Relaxed structures from a DFT study of the reaction GeH3SiH3(g) → GeH2SiH3* + H* (dissociative adsorption) at the two atoms of one dimer (bare Si and bare Si) on otherwise Cl-covered Si(001)-2×1

They can include metastable forms, forms that only their symmetry keeps from distorting, and reference structures, such as a clean host or a free molecule. Many lattices were held, and may come from another functional. Learned potentials proposed many of the starting structures, and made any amorphous part.

A slab (14 Cl, 1 Ge, 38 H and 113 Si atoms), relaxed in r2SCAN+rVV10 with the first 64 atoms held:
166
Lattice="15.3748 0 0 0 15.3748 0 0 0 27.5" pbc="T T F"
H 1.922 0.789 6
H 5.766 0.789 6
H 9.609 0.789 6
H 13.453 0.789 6
H 1.922 3.055 6
H 5.766 3.055 6
H 9.609 3.055 6
H 13.453 3.055 6
H 1.922 4.633 6
H 5.766 4.633 6
H 9.609 4.633 6
H 13.453 4.633 6
H 1.922 6.899 6
H 5.766 6.899 6
H 9.609 6.899 6
H 13.453 6.899 6
H 1.922 8.476 6
H 5.766 8.476 6
H 9.609 8.476 6
H 13.453 8.476 6
H 1.922 10.742 6
H 5.766 10.742 6
H 9.609 10.742 6
H 13.453 10.742 6
H 1.922 12.32 6
H 5.766 12.32 6
H 9.609 12.32 6
H 13.453 12.32 6
H 1.922 14.586 6
H 5.766 14.586 6
H 9.609 14.586 6
H 13.453 14.586 6
Si 1.922 1.922 6.968
Si 5.766 1.922 6.968
Si 9.609 1.922 6.968
Si 13.453 1.922 6.968
Si 1.922 5.766 6.968
Si 5.766 5.766 6.968
Si 9.609 5.766 6.968
Si 13.453 5.766 6.968
Si 1.922 9.609 6.968
Si 5.766 9.609 6.968
Si 9.609 9.609 6.968
Si 13.453 9.609 6.968
Si 1.922 13.453 6.968
Si 5.766 13.453 6.968
Si 9.609 13.453 6.968
Si 13.453 13.453 6.968
Si 0 1.922 8.327
Si 3.844 1.922 8.327
Si 7.687 1.922 8.327
Si 11.531 1.922 8.327
Si 0 5.766 8.327
Si 3.844 5.766 8.327
Si 7.687 5.766 8.327
Si 11.531 5.766 8.327
Si 0 9.609 8.327
Si 3.844 9.609 8.327
Si 7.687 9.609 8.327
Si 11.531 9.609 8.327
Si 0 13.453 8.327
Si 3.844 13.453 8.327
Si 7.687 13.453 8.327
Si 11.531 13.453 8.327
Si 3.877 0 9.684
Si 7.661 0 9.683
Si 11.563 0 9.683
Si 15.347 0 9.681
Si 3.874 3.844 9.684
Si 7.656 3.842 9.678
Si 11.562 3.843 9.683
Si 15.337 3.846 9.687
Si 3.874 7.687 9.683
Si 7.665 7.687 9.682
Si 11.564 7.687 9.684
Si 15.34 7.687 9.682
Si 3.874 11.531 9.684
Si 7.656 11.533 9.678
Si 11.562 11.532 9.683
Si 15.337 11.529 9.687
Si 1.924 0 10.961
Si 9.613 0 10.964
Si 1.919 3.843 10.959
Si 9.607 3.839 10.954
Si 1.92 7.687 10.957
Si 9.613 7.687 10.965
Si 1.919 11.531 10.959
Si 9.607 11.535 10.954
Si 5.771 0 11.118
Si 13.457 0 11.114
Si 5.769 3.843 11.115
Si 13.446 3.855 11.129
Si 5.771 7.687 11.11
Si 13.454 7.687 11.122
Si 5.769 11.531 11.115
Si 13.446 11.519 11.129
Si 1.924 1.923 12.282
Si 9.616 1.923 12.281
Si 1.916 5.766 12.278
Si 9.643 5.757 12.276
Si 1.917 9.608 12.279
Si 9.643 9.618 12.275
Si 1.923 13.452 12.282
Si 9.616 13.451 12.281
Si 5.773 1.923 12.515
Si 13.457 1.922 12.509
Si 5.773 5.77 12.509
Si 13.422 5.778 12.534
Si 5.773 9.605 12.509
Si 13.423 9.597 12.535
Si 5.772 13.452 12.515
Si 13.457 13.452 12.509
Si 7.798 5.752 13.747
Si 7.798 9.623 13.746
Si 0.096 1.922 13.763
Si 3.755 1.922 13.759
Si 7.789 1.921 13.766
Si 11.447 1.929 13.761
Si 0.084 5.768 13.758
Si 3.753 5.764 13.751
Si 11.412 5.866 13.806
Si 11.413 9.509 13.807
Si 0.085 9.606 13.759
Si 3.753 9.611 13.751
Si 11.447 13.446 13.761
Si 0.096 13.452 13.763
Si 3.755 13.453 13.759
Si 7.788 13.454 13.766
Si 8.663 7.688 14.767
Si 10.86 3.879 14.946
Si 10.859 11.496 14.946
Si 0.719 0 14.974
Si 3.137 0 14.97
Si 8.415 0 14.977
Si 10.834 0 14.968
Si 0.714 3.848 14.97
Si 3.133 3.846 14.966
Si 8.444 3.843 14.957
Si 0.712 7.687 14.971
Si 3.131 7.687 14.955
Si 0.715 11.526 14.97
Si 3.134 11.529 14.966
Si 8.444 11.532 14.957
Si 10.989 7.688 15.297
H 7.78 7.686 16.231
Cl 0.03 0 16.915
Cl 3.853 -0.002 16.901
Cl 7.72 -0.001 16.917
Cl 11.549 0.001 16.899
Cl 0.023 3.843 16.91
Cl 3.847 3.856 16.902
Cl 7.759 3.87 16.912
Cl 11.539 3.864 16.899
Cl 0.009 7.685 16.909
Cl 3.868 7.687 16.89
Cl 0.023 11.531 16.91
Cl 3.853 11.518 16.9
Cl 7.758 11.502 16.911
Cl 11.533 11.51 16.9
Ge 7.577 7.684 17.862
H 6.72 6.433 17.998
H 6.73 8.94 18.004
H 10.43 6.437 18.516
H 10.437 8.906 18.529
Si 9.711 7.672 18.887
H 9.372 7.665 20.334

A slab (14 Cl, 1 Ge, 38 H and 113 Si atoms), relaxed in r2SCAN+rVV10 with the first 64 atoms held:
166
Lattice="15.3748 0 0 0 15.3748 0 0 0 27.5" pbc="T T F"
H 1.922 0.789 6
H 5.766 0.789 6
H 9.609 0.789 6
H 13.453 0.789 6
H 1.922 3.055 6
H 5.766 3.055 6
H 9.609 3.055 6
H 13.453 3.055 6
H 1.922 4.633 6
H 5.766 4.633 6
H 9.609 4.633 6
H 13.453 4.633 6
H 1.922 6.899 6
H 5.766 6.899 6
H 9.609 6.899 6
H 13.453 6.899 6
H 1.922 8.476 6
H 5.766 8.476 6
H 9.609 8.476 6
H 13.453 8.476 6
H 1.922 10.742 6
H 5.766 10.742 6
H 9.609 10.742 6
H 13.453 10.742 6
H 1.922 12.32 6
H 5.766 12.32 6
H 9.609 12.32 6
H 13.453 12.32 6
H 1.922 14.586 6
H 5.766 14.586 6
H 9.609 14.586 6
H 13.453 14.586 6
Si 1.922 1.922 6.968
Si 5.766 1.922 6.968
Si 9.609 1.922 6.968
Si 13.453 1.922 6.968
Si 1.922 5.766 6.968
Si 5.766 5.766 6.968
Si 9.609 5.766 6.968
Si 13.453 5.766 6.968
Si 1.922 9.609 6.968
Si 5.766 9.609 6.968
Si 9.609 9.609 6.968
Si 13.453 9.609 6.968
Si 1.922 13.453 6.968
Si 5.766 13.453 6.968
Si 9.609 13.453 6.968
Si 13.453 13.453 6.968
Si 0 1.922 8.327
Si 3.844 1.922 8.327
Si 7.687 1.922 8.327
Si 11.531 1.922 8.327
Si 0 5.766 8.327
Si 3.844 5.766 8.327
Si 7.687 5.766 8.327
Si 11.531 5.766 8.327
Si 0 9.609 8.327
Si 3.844 9.609 8.327
Si 7.687 9.609 8.327
Si 11.531 9.609 8.327
Si 0 13.453 8.327
Si 3.844 13.453 8.327
Si 7.687 13.453 8.327
Si 11.531 13.453 8.327
Si 3.875 0 9.684
Si 7.657 0 9.684
Si 11.559 0 9.685
Si 15.343 0 9.683
Si 3.875 3.842 9.679
Si 7.661 3.843 9.682
Si 11.563 3.842 9.681
Si 15.339 3.845 9.686
Si 3.876 7.687 9.68
Si 7.662 7.687 9.684
Si 11.561 7.687 9.683
Si 15.341 7.687 9.684
Si 3.875 11.533 9.679
Si 7.66 11.532 9.682
Si 11.562 11.533 9.682
Si 15.339 11.53 9.686
Si 1.921 0 10.962
Si 9.607 0 10.967
Si 1.922 3.84 10.955
Si 9.614 3.843 10.96
Si 1.923 7.687 10.955
Si 9.613 7.688 10.967
Si 1.922 11.534 10.955
Si 9.613 11.532 10.96
Si 5.767 0 11.119
Si 13.452 0 11.118
Si 5.766 3.839 11.108
Si 13.446 3.85 11.125
Si 5.767 7.687 11.111
Si 13.449 7.687 11.121
Si 5.766 11.536 11.108
Si 13.446 11.525 11.125
Si 1.922 1.922 12.283
Si 9.607 1.924 12.286
Si 1.925 5.762 12.271
Si 9.621 5.761 12.282
Si 1.924 9.612 12.271
Si 9.619 9.614 12.282
Si 1.921 13.453 12.282
Si 9.607 13.451 12.286
Si 5.766 1.923 12.514
Si 13.45 1.922 12.515
Si 5.771 5.758 12.497
Si 13.436 5.774 12.529
Si 5.772 9.616 12.498
Si 13.437 9.601 12.529
Si 5.767 13.452 12.514
Si 13.451 13.452 12.515
Si 0.095 5.764 13.749
Si 3.759 5.758 13.745
Si 7.784 5.766 13.74
Si 3.759 9.617 13.744
Si 7.784 9.608 13.742
Si 0.092 1.923 13.762
Si 3.75 1.922 13.764
Si 7.779 1.926 13.77
Si 11.436 1.921 13.767
Si 11.421 5.791 13.8
Si 0.095 9.611 13.751
Si 11.421 9.583 13.799
Si 7.779 13.449 13.771
Si 0.092 13.451 13.763
Si 3.75 13.454 13.762
Si 11.436 13.453 13.766
Si 0.744 7.687 14.938
Si 3.157 7.688 14.944
Si 0.71 0 14.972
Si 3.129 0 14.975
Si 8.396 0.001 14.976
Si 10.815 -0.001 14.979
Si 0.713 3.848 14.969
Si 3.131 3.847 14.971
Si 10.819 3.846 14.973
Si 8.4 3.856 14.969
Si 8.371 7.687 14.95
Si 0.715 11.527 14.97
Si 3.133 11.529 14.968
Si 8.401 11.519 14.971
Si 10.821 11.528 14.972
Si 10.78 7.687 15.067
H 7.795 7.685 16.323
Cl 3.827 -0.001 16.911
Cl 7.692 0.005 16.91
Cl 15.37 -0.001 16.902
Cl 11.543 3.843 16.907
Cl 0.004 3.858 16.903
Cl 3.829 3.852 16.907
Cl 7.698 3.905 16.907
Cl 0.078 7.682 16.887
Cl 3.872 7.689 16.876
Cl 0.012 11.514 16.906
Cl 3.84 11.527 16.901
Cl 7.7 11.478 16.91
Cl 11.546 11.526 16.906
Cl 11.509 15.371 16.917
Ge 10.829 7.684 17.462
H 9.966 6.449 17.76
H 9.931 8.896 17.756
H 13.488 6.512 18.825
H 13.476 8.952 18.76
Si 12.662 7.732 18.956
H 12.042 7.765 20.305

A slab (14 Cl, 1 Ge, 38 H and 113 Si atoms), relaxed in r2SCAN+rVV10 with the first 64 atoms held:
166
Lattice="15.3748 0 0 0 15.3748 0 0 0 27.5" pbc="T T F"
H 1.922 0.789 6
H 5.766 0.789 6
H 9.609 0.789 6
H 13.453 0.789 6
H 1.922 3.055 6
H 5.766 3.055 6
H 9.609 3.055 6
H 13.453 3.055 6
H 1.922 4.633 6
H 5.766 4.633 6
H 9.609 4.633 6
H 13.453 4.633 6
H 1.922 6.899 6
H 5.766 6.899 6
H 9.609 6.899 6
H 13.453 6.899 6
H 1.922 8.476 6
H 5.766 8.476 6
H 9.609 8.476 6
H 13.453 8.476 6
H 1.922 10.742 6
H 5.766 10.742 6
H 9.609 10.742 6
H 13.453 10.742 6
H 1.922 12.32 6
H 5.766 12.32 6
H 9.609 12.32 6
H 13.453 12.32 6
H 1.922 14.586 6
H 5.766 14.586 6
H 9.609 14.586 6
H 13.453 14.586 6
Si 1.922 1.922 6.968
Si 5.766 1.922 6.968
Si 9.609 1.922 6.968
Si 13.453 1.922 6.968
Si 1.922 5.766 6.968
Si 5.766 5.766 6.968
Si 9.609 5.766 6.968
Si 13.453 5.766 6.968
Si 1.922 9.609 6.968
Si 5.766 9.609 6.968
Si 9.609 9.609 6.968
Si 13.453 9.609 6.968
Si 1.922 13.453 6.968
Si 5.766 13.453 6.968
Si 9.609 13.453 6.968
Si 13.453 13.453 6.968
Si 0 1.922 8.327
Si 3.844 1.922 8.327
Si 7.687 1.922 8.327
Si 11.531 1.922 8.327
Si 0 5.766 8.327
Si 3.844 5.766 8.327
Si 7.687 5.766 8.327
Si 11.531 5.766 8.327
Si 0 9.609 8.327
Si 3.844 9.609 8.327
Si 7.687 9.609 8.327
Si 11.531 9.609 8.327
Si 0 13.453 8.327
Si 3.844 13.453 8.327
Si 7.687 13.453 8.327
Si 11.531 13.453 8.327
Si 3.876 0 9.684
Si 7.66 0 9.684
Si 11.563 0 9.682
Si 15.345 0 9.682
Si 3.873 3.844 9.683
Si 7.655 3.842 9.679
Si 11.562 3.842 9.682
Si 15.336 3.846 9.687
Si 3.873 7.687 9.682
Si 7.663 7.687 9.683
Si 11.563 7.687 9.684
Si 15.339 7.687 9.682
Si 3.873 11.531 9.683
Si 7.655 11.533 9.679
Si 11.562 11.532 9.681
Si 15.336 11.529 9.687
Si 1.923 0 10.961
Si 9.612 0 10.964
Si 1.918 3.843 10.959
Si 9.606 3.838 10.953
Si 1.919 7.687 10.958
Si 9.611 7.687 10.965
Si 1.919 11.532 10.959
Si 9.607 11.537 10.952
Si 5.768 0 11.118
Si 13.454 0 11.114
Si 5.767 3.843 11.115
Si 13.444 3.855 11.128
Si 5.769 7.687 11.11
Si 13.453 7.687 11.121
Si 5.767 11.532 11.115
Si 13.445 11.52 11.129
Si 1.922 1.922 12.282
Si 9.615 1.923 12.281
Si 1.915 5.766 12.279
Si 9.64 5.755 12.274
Si 1.915 9.609 12.278
Si 9.64 9.619 12.274
Si 1.921 13.453 12.282
Si 9.616 13.452 12.281
Si 5.767 1.924 12.516
Si 13.452 1.922 12.509
Si 5.768 5.77 12.51
Si 13.42 5.777 12.533
Si 5.768 9.605 12.509
Si 13.42 9.598 12.533
Si 5.767 13.452 12.515
Si 13.451 13.453 12.51
Si 7.795 5.75 13.744
Si 7.794 9.624 13.743
Si 0.092 1.923 13.76
Si 3.751 1.922 13.764
Si 7.785 1.922 13.763
Si 11.443 1.928 13.765
Si 0.081 5.767 13.757
Si 3.749 5.764 13.755
Si 11.41 5.864 13.805
Si 11.409 9.512 13.805
Si 0.081 9.607 13.756
Si 3.748 9.611 13.754
Si 11.443 13.446 13.766
Si 0.091 13.453 13.761
Si 3.751 13.453 13.764
Si 7.785 13.452 13.761
Si 8.657 7.687 14.761
Si 10.857 3.879 14.947
Si 10.854 11.495 14.949
Si 0.71 0.001 14.971
Si 3.128 0 14.975
Si 8.405 0 14.971
Si 10.824 0 14.973
Si 0.708 3.848 14.969
Si 3.127 3.846 14.97
Si 8.441 3.842 14.957
Si 0.705 7.688 14.968
Si 3.122 7.688 14.957
Si 0.708 11.527 14.969
Si 3.128 11.529 14.969
Si 8.438 11.532 14.956
Si 10.983 7.688 15.29
H 7.752 7.685 16.214
Cl 0.002 0.004 16.905
Cl 3.829 0 16.912
Cl 7.689 -0.001 16.904
Cl 11.517 0 16.913
Cl 0.007 3.843 16.906
Cl 3.841 3.859 16.906
Cl 7.754 3.868 16.912
Cl 11.533 3.865 16.901
Cl 3.849 7.689 16.896
Cl 15.371 7.688 16.904
Cl 0.006 11.53 16.905
Cl 3.841 11.517 16.905
Cl 7.744 11.506 16.908
Cl 11.524 11.502 16.905
Ge 7.539 7.672 17.843
H 6.667 6.431 17.968
H 6.71 8.939 17.995
H 10.383 6.391 18.474
H 10.406 8.859 18.539
Si 9.671 7.622 18.871
H 9.332 7.588 20.317

A slab (14 Cl, 1 Ge, 38 H and 113 Si atoms), relaxed in r2SCAN+rVV10 with the first 64 atoms held:
166
Lattice="15.3748 0 0 0 15.3748 0 0 0 27.5" pbc="T T F"
H 1.922 0.789 6
H 5.766 0.789 6
H 9.609 0.789 6
H 13.453 0.789 6
H 1.922 3.055 6
H 5.766 3.055 6
H 9.609 3.055 6
H 13.453 3.055 6
H 1.922 4.633 6
H 5.766 4.633 6
H 9.609 4.633 6
H 13.453 4.633 6
H 1.922 6.899 6
H 5.766 6.899 6
H 9.609 6.899 6
H 13.453 6.899 6
H 1.922 8.476 6
H 5.766 8.476 6
H 9.609 8.476 6
H 13.453 8.476 6
H 1.922 10.742 6
H 5.766 10.742 6
H 9.609 10.742 6
H 13.453 10.742 6
H 1.922 12.32 6
H 5.766 12.32 6
H 9.609 12.32 6
H 13.453 12.32 6
H 1.922 14.586 6
H 5.766 14.586 6
H 9.609 14.586 6
H 13.453 14.586 6
Si 1.922 1.922 6.968
Si 5.766 1.922 6.968
Si 9.609 1.922 6.968
Si 13.453 1.922 6.968
Si 1.922 5.766 6.968
Si 5.766 5.766 6.968
Si 9.609 5.766 6.968
Si 13.453 5.766 6.968
Si 1.922 9.609 6.968
Si 5.766 9.609 6.968
Si 9.609 9.609 6.968
Si 13.453 9.609 6.968
Si 1.922 13.453 6.968
Si 5.766 13.453 6.968
Si 9.609 13.453 6.968
Si 13.453 13.453 6.968
Si 0 1.922 8.327
Si 3.844 1.922 8.327
Si 7.687 1.922 8.327
Si 11.531 1.922 8.327
Si 0 5.766 8.327
Si 3.844 5.766 8.327
Si 7.687 5.766 8.327
Si 11.531 5.766 8.327
Si 0 9.609 8.327
Si 3.844 9.609 8.327
Si 7.687 9.609 8.327
Si 11.531 9.609 8.327
Si 0 13.453 8.327
Si 3.844 13.453 8.327
Si 7.687 13.453 8.327
Si 11.531 13.453 8.327
Si 3.872 0 9.681
Si 7.655 0 9.682
Si 11.558 0 9.684
Si 15.342 0 9.684
Si 3.882 3.846 9.687
Si 7.656 3.843 9.682
Si 11.563 3.842 9.679
Si 15.345 3.844 9.684
Si 3.879 7.687 9.683
Si 7.655 7.687 9.684
Si 11.555 7.687 9.682
Si 15.345 7.687 9.683
Si 3.882 11.529 9.687
Si 7.657 11.532 9.682
Si 11.563 11.533 9.679
Si 15.345 11.531 9.684
Si 1.92 0 10.961
Si 9.606 0 10.964
Si 1.925 3.844 10.959
Si 9.612 3.839 10.953
Si 1.924 7.687 10.958
Si 9.606 7.688 10.964
Si 1.925 11.531 10.959
Si 9.612 11.536 10.953
Si 5.762 0 11.114
Si 13.449 0 11.118
Si 13.451 3.843 11.115
Si 5.773 3.855 11.129
Si 5.765 7.687 11.122
Si 13.449 7.687 11.11
Si 5.773 11.52 11.128
Si 13.451 11.532 11.115
Si 1.921 1.923 12.282
Si 9.603 1.923 12.281
Si 1.928 5.766 12.279
Si 9.575 5.757 12.274
Si 1.928 9.609 12.279
Si 9.576 9.618 12.275
Si 1.92 13.452 12.282
Si 9.603 13.452 12.281
Si 5.763 1.922 12.509
Si 13.449 1.923 12.515
Si 5.796 5.777 12.534
Si 13.448 5.77 12.509
Si 5.797 9.598 12.534
Si 13.448 9.604 12.509
Si 5.764 13.453 12.509
Si 13.449 13.452 12.515
Si 11.422 5.75 13.744
Si 11.422 9.624 13.745
Si 0.091 1.921 13.762
Si 3.749 1.923 13.762
Si 7.773 1.928 13.764
Si 11.432 1.921 13.763
Si 0.093 5.764 13.753
Si 3.761 5.767 13.758
Si 7.806 5.865 13.806
Si 7.807 9.508 13.806
Si 0.092 9.61 13.753
Si 3.761 9.607 13.758
Si 7.773 13.446 13.763
Si 0.091 13.453 13.762
Si 3.75 13.453 13.762
Si 11.432 13.453 13.763
Si 10.556 7.687 14.761
Si 8.36 3.879 14.947
Si 8.36 11.495 14.946
Si 0.712 0 14.974
Si 3.13 0.001 14.972
Si 8.391 0 14.97
Si 10.809 0 14.973
Si 0.712 3.845 14.968
Si 3.131 3.848 14.971
Si 10.776 3.842 14.956
Si 0.718 7.687 14.956
Si 3.136 7.687 14.97
Si 0.712 11.529 14.968
Si 3.131 11.527 14.97
Si 10.776 11.533 14.955
Si 8.232 7.687 15.296
H 11.454 7.681 16.216
Cl 0.01 -0.001 16.911
Cl 3.832 0 16.908
Cl 7.69 -0.001 16.907
Cl 11.514 0.002 16.91
Cl 3.822 3.844 16.912
Cl 7.688 3.867 16.901
Cl 11.465 3.87 16.909
Cl 15.372 3.854 16.903
Cl 3.839 7.688 16.908
Cl 15.362 7.684 16.894
Cl 3.824 11.533 16.909
Cl 7.686 11.506 16.901
Cl 11.463 11.507 16.91
Cl 15.37 11.515 16.902
Ge 11.672 7.689 17.845
H 12.515 6.43 17.99
H 12.531 8.939 17.972
H 8.81 6.474 18.519
H 8.819 8.944 18.491
Si 9.537 7.711 18.869
H 9.875 7.726 20.316

A slab (14 Cl, 1 Ge, 38 H and 113 Si atoms), relaxed in r2SCAN+rVV10 with the first 64 atoms held:
166
Lattice="15.3748 0 0 0 15.3748 0 0 0 27.5" pbc="T T F"
H 1.922 0.789 6
H 5.766 0.789 6
H 9.609 0.789 6
H 13.453 0.789 6
H 1.922 3.055 6
H 5.766 3.055 6
H 9.609 3.055 6
H 13.453 3.055 6
H 1.922 4.633 6
H 5.766 4.633 6
H 9.609 4.633 6
H 13.453 4.633 6
H 1.922 6.899 6
H 5.766 6.899 6
H 9.609 6.899 6
H 13.453 6.899 6
H 1.922 8.476 6
H 5.766 8.476 6
H 9.609 8.476 6
H 13.453 8.476 6
H 1.922 10.742 6
H 5.766 10.742 6
H 9.609 10.742 6
H 13.453 10.742 6
H 1.922 12.32 6
H 5.766 12.32 6
H 9.609 12.32 6
H 13.453 12.32 6
H 1.922 14.586 6
H 5.766 14.586 6
H 9.609 14.586 6
H 13.453 14.586 6
Si 1.922 1.922 6.968
Si 5.766 1.922 6.968
Si 9.609 1.922 6.968
Si 13.453 1.922 6.968
Si 1.922 5.766 6.968
Si 5.766 5.766 6.968
Si 9.609 5.766 6.968
Si 13.453 5.766 6.968
Si 1.922 9.609 6.968
Si 5.766 9.609 6.968
Si 9.609 9.609 6.968
Si 13.453 9.609 6.968
Si 1.922 13.453 6.968
Si 5.766 13.453 6.968
Si 9.609 13.453 6.968
Si 13.453 13.453 6.968
Si 0 1.922 8.327
Si 3.844 1.922 8.327
Si 7.687 1.922 8.327
Si 11.531 1.922 8.327
Si 0 5.766 8.327
Si 3.844 5.766 8.327
Si 7.687 5.766 8.327
Si 11.531 5.766 8.327
Si 0 9.609 8.327
Si 3.844 9.609 8.327
Si 7.687 9.609 8.327
Si 11.531 9.609 8.327
Si 0 13.453 8.327
Si 3.844 13.453 8.327
Si 7.687 13.453 8.327
Si 11.531 13.453 8.327
Si 3.876 0 9.684
Si 7.661 0 9.685
Si 11.561 0 9.684
Si 15.344 0 9.684
Si 3.875 3.844 9.685
Si 7.656 3.841 9.678
Si 11.563 3.842 9.681
Si 15.339 3.844 9.685
Si 3.874 7.687 9.682
Si 7.664 7.687 9.682
Si 11.565 7.687 9.682
Si 15.34 7.687 9.682
Si 3.876 11.53 9.685
Si 7.655 11.534 9.679
Si 11.561 11.532 9.682
Si 15.339 11.531 9.684
Si 1.923 0 10.961
Si 9.611 -0.001 10.969
Si 1.92 3.843 10.958
Si 9.607 3.837 10.952
Si 1.92 7.688 10.957
Si 9.613 7.687 10.962
Si 1.92 11.533 10.958
Si 9.605 11.535 10.954
Si 5.768 0 11.118
Si 13.453 0 11.118
Si 5.77 3.845 11.118
Si 13.448 3.851 11.124
Si 5.771 7.688 11.109
Si 13.455 7.687 11.121
Si 5.771 11.53 11.119
Si 13.448 11.524 11.123
Si 1.922 1.922 12.282
Si 9.615 1.925 12.285
Si 1.918 5.765 12.277
Si 9.645 5.756 12.27
Si 1.917 9.61 12.276
Si 9.642 9.616 12.273
Si 9.614 13.449 12.285
Si 1.923 13.453 12.283
Si 5.769 1.923 12.515
Si 13.451 1.924 12.513
Si 5.777 5.774 12.512
Si 13.427 5.771 12.526
Si 5.777 9.601 12.514
Si 13.428 9.604 12.524
Si 5.768 13.451 12.516
Si 13.451 13.452 12.512
Si 7.806 5.759 13.747
Si 3.753 9.614 13.749
Si 0.093 1.923 13.762
Si 3.752 1.922 13.763
Si 7.784 1.923 13.765
Si 11.442 1.933 13.772
Si 0.084 5.767 13.755
Si 3.754 5.763 13.75
Si 11.419 5.86 13.794
Si 11.42 9.518 13.791
Si 0.084 9.608 13.754
Si 7.804 9.612 13.755
Si 7.784 13.45 13.767
Si 11.442 13.443 13.77
Si 0.092 13.451 13.761
Si 3.752 13.454 13.764
Si 8.695 7.684 14.778
Si 3.126 7.689 14.943
Si 0.712 0 14.971
Si 3.13 0 14.974
Si 8.406 -0.001 14.974
Si 10.825 0 14.972
Si 0.712 3.848 14.969
Si 3.131 3.847 14.967
Si 8.427 3.848 14.958
Si 10.847 3.886 14.955
Si 0.709 7.688 14.966
Si 0.711 11.526 14.969
Si 3.129 11.529 14.968
Si 8.429 11.525 14.961
Si 10.848 11.491 14.954
Si 11.034 7.69 15.273
H 7.82 7.653 16.277
Cl 3.828 0.002 16.913
Cl 7.694 0 16.909
Cl 11.525 0 16.909
Cl 0.019 3.843 16.909
Cl 3.84 3.856 16.905
Cl 7.681 3.897 16.894
Cl 11.507 3.892 16.914
Cl 0.013 7.687 16.906
Cl 3.869 7.697 16.877
Cl 0.018 11.531 16.909
Cl 3.835 11.519 16.907
Cl 7.692 11.471 16.898
Cl 11.511 11.488 16.912
Cl 0.01 15.372 16.907
H 9.361 6.386 17.745
Ge 8.444 7.598 17.807
H 9.237 8.896 17.866
H 5.786 6.207 18.897
Si 6.558 7.418 19.244
H 5.747 8.65 19.154
H 7.162 7.288 20.593
